crystal & symmetry & system & theory & remark & result \\
\hline
BaCaTaNbO6 & F-43m & on the lattice of BaSrTaNbO6 & HISS+SOC & - & mean density of states in a window of roughly ±0.2 eV centred on E$_F$ 0.240 states/eV per atom \\
S$_5$Se$_3$Sn$_2$V$_2$ & Pm & - & rev-vdW-DF2 & - & cell volume per atom 21 Å3/atom \\
LaPt$_3$ & Pm$\bar{3}$m & - & HSE06 & doubtful: it includes the strain energy of another functional's geometry & formation energy -1.0 eV/atom \\
BaMg$_2$Si$_2$Sr & P4mm & - & BEEF-vdW & - & mean density of states in a window of roughly ±0.2 eV centred on E$_F$ 0.083 states/eV per atom \\
CoMnNi$_2$Pd$_2$ & P2/m & uniaxially strained by +1.5% along [010] & GGA-PBEsol & - & net spin moment 1.2 Bohr magnetons per atom \\
Br$_2$C$_6$N$_4$S$_2$ & P2$_1$/c & at 6 gigapascals & r2SCAN+D3(BJ) & - & cell volume per atom 13 Å3/atom \\
Ge$_4$Ni$_3$Zr & Pm & - & optPBE-vdW & doubtful: it includes the strain energy of another functional's geometry & formation energy -0.2 eV/atom \\
Cu$_2$Ti$_3$W & P4/mmm & - & PET-MAD-S 1.6 (machine-learned potential) & without LO-TO splitting & top zone-centre optical mode 260 cm^-1 \\
Cs$_2$F$_6$Pb & Fm$\bar{3}$m & using the Cs$_2$SnF$_6$ cell parameters & GW (G0W0 from HSE06) & - & computed E$_g$^dir 8.063 eV \\
NiPW & P$\bar{6}$2m & uniaxially strained by -3.6% along [0001] & r²SCAN & - & unit-cell edge length a 5.868 Å; cell parameter along the c axis 3.634 Å; D$_{calc}$ 12.57 g/cm³; ⟨d$_{NN}$⟩ 2.310 Å; shortest bond length from W to its first coordination sphere 2.422 Å; distance from tungsten to the furthest atom in its first coordination sphere 3.066 Å \\
Hf$_2$Se$_{10}$Sn$_3$ & C2/m & biaxially strained by +1.5% in the (001) plane & r2SCAN+D3(BJ) & - & cell volume per atom 27 Å3/atom \\
S$_2$SeTeZn$_4$ & P3m1 & uniaxially strained by +2% along [0001], zero transverse strain & r²SCAN & - & hole effective mass (harmonic mean over directions) 0.318 m₀; strain energy per atom 3.439 meV/atom; uniaxial stress σ (positive in tension) 2.527 GPa \\
GeNa$_2$SnZn$_2$ & P$\bar{6}$m2 & - & GGA-PBEsol & - & reflectivity R(λ = 589 nm) 48.27 %; RI at 589 nm 3.824; k (589 nm) 2.509; RI at 193 nm 0.502; k (193 nm) 1.841 \\
AlAs$_4$GaIn$_8$P$_6$ & C2 & - & PET-OMAD-S (machine-learned potential) & - & lowest Γ-point phonon frequency excluding acoustic modes (imaginary reported as negative) 45.34 cm^-1 \\
MgMnCoPt & F-43m & - & GGA-PBEsol & - & K$_0$ 159 GPa \\
C6H22Br4N2Sn & P-1 & - & PET-MAD-S 1.6+D3(BJ) (machine-learned potential) & without LO-TO splitting & top zone-centre optical mode 3171 cm^-1 \\
F$_6$NaRb$_2$Zn & I4/mmm & using the K$_2$NaZnF$_6$ cell parameters & HSE06 & - & computed bandgap 0.0 eV \\
Ba$_3$GeSe$_4$ & P4/mmm & - & r²SCAN & - & hole effective mass (harmonic mean over directions) 0.349 m₀; median of the energy distribution of optical transitions 3.664 eV \\
I$_2$OS & P2$_1$/m & using the SOBr$_2$ cell parameters & r2SCAN+D3(BJ) & - & average electron effective mass 1.22 m₀ \\
Al$_4$CeGa$_2$Ir & P4/mmm & - & r2SCAN-L & - & mean density of states in a window of roughly ±0.2 eV centred on E$_F$ 0.894 states/eV per atom \\
La2Au6Al & P-3m1 & - & GGA-PBEsol & - & G$_{VRH}$ 23.75 GPa; VRH Young's modulus 66.34 GPa; C$_{11}$ 130.8 GPa; C$_{12}$ 79.62 GPa; C$_{13}$ 102.8 GPa; C$_{33}$ 144.5 GPa \\
As$_2$Cu$_4$Sc & P4$_2$/mnm & - & PET-OMat-S (machine-learned potential) & - & cell volume per atom 15 Å3/atom \\
LiYbMn2P2 & P-3m1 & - & r²SCAN & not the ground state; doubtful & C$_{33}$ 205.9 GPa; C$_{44}$ 85.00 GPa; ν (Hill average) 0.224; speed of sound (longitudinal, polycrystalline) 5.723 km/s; polycrystalline transverse sound velocity 3.413 km/s; θ$_D$ from elastic constants 470.1 K \\
Ca3Al3Sn2SbO14 & P321 & - & MACE-MPA-0 (machine-learned potential) & - & C$_{44}$ 32.20 GPa; ν (Hill average) 0.384; speed of sound (longitudinal, polycrystalline) 5.380 km/s; polycrystalline transverse sound velocity 2.337 km/s; θ$_D$ from elastic constants 331.9 K \\